Computed values

vacuum-separated Hf0.5Zr0.5O2 (111) slab containing 6 cation layers and constructed from the monoclinic structure (space group P21/c), Hf and Zr in alternate planes, bare, doped with 1 La for Hf and 1 interstitial H per 49 Å² cell, dopants in the second cation layer; r2SCAN+rVV10 (remark: not checked against measurements); E_sol (from H2O and hexagonal La2O3, releasing m-HfO2) -0.177 eV per La; doping-induced change in the vacuum level difference (dopant-side surface minus opposite surface) -0.01 eV